DFT results

* CHF3 on GaN(0001) with 75% of top Ga sites capped by OH and 25% by H2O, coverage 0.95 per nm², intact: r²SCAN+rVV10 (remark: not checked against measurements; the slab has an unscreened polarization field; the surface is metastable, as it has a lower form) E_slab+ads − E_slab − E_ads,free -0.33 eV
* bare Ge(100) in the p(2×2) buckled-dimer reconstruction, I atom (bonded to Hf, and to Ge of the surface; I-Hf 2.86 Å, I-surface Ge 2.92 Å; one of 2 alike) of intact adsorbed HfI4, coverage 0.78 per nm²: r²SCAN on r²SCAN+rVV10 geometries I Bader charge (ground state) -0.45 e, Bader charge of I with the core hole (hole charge included) 0.06 e, number of electrons gained by the adsorbate on core-hole formation from Bader analysis, which overestimates the charge transfer 0.33
* bond scission in CH3OH* to give CH3* and OH* on Mo(110) with a pre-existing C6H6 adlayer of density 1.7 nm⁻², 1.75 nm² cell: rev-vdW-DF2 (remark: this method missed its lab check on clean surfaces' barriers; the program warned about an electronic state; any barrier to entering the layer is left out) apparent activation barrier, referenced to the gas-phase reactant 0.22 eV
* zinc-blende GaP in F-43m, As on Ga's site, net spin 0 μB at charge 0 and 1 μB at charge -1: HSE06 hybrid DFT E(1−/0) - E_VBM 2.14 eV, E_CBM - E(1−/0) 0.12 eV
* IrSi (iridium monosilicide) in Pnma, No. 62, interstitial Na atom (Na_{i}): RPBE on r²SCAN geometries (remark: not checked against measurements; it pushes an atom of Ir off its site) E_sol(Na) vs. bulk Na 3.13 eV
* amorphous In-Ga-Zn oxide (In:Ga:Zn = 4:2:3), Zn atom (neighbours O at 1.92, 2.01 and 2.14 Å; nearest metal Zn at 2.68 Å; 3.04 Å from the defect) with the most spin in its sphere at an O vacancy holding one H (charge 0; as H on metal; the missing O was bonded to 3 In; nearest metals In at 2.0 Å, In at 2.0 Å, In at 2.3 Å, Zn at 2.8 Å and Zn at 3.0 Å): LAK on r²SCAN geometries (remark: a learned potential made the glass; it may ionize in a larger cell; this form is never the stable one in HSE06) s contribution to the local spin moment in the PAW sphere 0.123 electrons, np↑ − np↓ within the atomic PAW sphere 0.074 electrons, on-site d spin population (PAW sphere) -0.012 electrons
* non-crystalline In-Ga oxide of metal composition In:Ga = 2:1, Ga atom (neighbours O at 1.81, 1.87, 1.88 and 1.94 Å; nearest metal Ga at 2.89 Å; 2.6 Å from the defect) at an O vacancy (charge +2; the missing O was bonded to 2 In and 1 Ga; nearest metals Ga at 2.6 Å, In at 2.6 Å, In at 2.8 Å, In at 3.2 Å and In at 3.4 Å): LAK ΔSCF on r²SCAN geometries (remark: not checked against measurements; a learned potential made the glass; includes a lasting rearrangement of the glass; without the cell's charged background, about 0.2 eV higher per unit of positive charge) Ga 2p BE shift vs. mean Ga BE of the defect-free film 0.37 eV
* clean Ru(0001), C atom (bonded to N and 3 C) of intact adsorbed Ta(NtBu)(NEt2)3, coverage 0.63 per nm²: r²SCAN+rVV10 length of the C–N bond 1.48 Å, shortest C-C bond distance 1.53 Å, longest C-C bond distance 1.55 Å, height above the topmost non-hydrogen atom of the adsorbate-free surface 3.1 Å
* amorphous SiO2 with 4.1 OH per nm², band of the bend of OH bonded to Si (the higher in wavenumber of 2 such; one mode per cell) at the reacting site before the step O-H* + HfCl4 → O-HfCl3* + HCl, 1.5 nm² cell: r²SCAN+rVV10 (remark: not checked against measurements; one small patch, and a learned potential made the glass) IR intensity per cell with the field normal to the surface 8.4 km/mol
* monoclinic ZrO2 in P21/c, F on O's site next to F on O's site, charge +1, spin 1/2, on the O site with 3 Zr at a mean 2.09 Å and the O site with 3 Zr at a mean 2.09 Å, about C1 symmetry, nucleus: Zr with 5 O at 2.11 to 2.20 Å and 2 F at 2.21 Å, with the most spin: r²SCAN on HSE06 geometries local spin population from Voronoi analysis 0.381 electrons
* fully NH-covered TiN(111), with NH on the N sites that continue the bulk lattice, O atom (bonded to H, and to Ti of the surface) of intact adsorbed OH, coverage 1.08 per nm²: RPBE ΔSCF on r²SCAN+rVV10 geometries (remark: not checked against measurements; an idealized termination; a bond of the surface opens) work-function-corrected O 1s binding energy shift vs. O with 2 bonded H neighbours in H2O vapour (Φ of the adsorbate-free surface added) -5.31 eV
* AlMo3 in Pm-3n, No. 223, B bound to the Al vacancy, B next to 12 Mo: r2SCAN meta-GGA lowest of the three local vibrational mode energies of B (host atoms fixed) 28 meV, ħω_2 of B in the frozen host (ω1 ≤ ω2 ≤ ω3) 28 meV, vibrational quantum hν of B in a rigid host (stiffest of three modes) 28 meV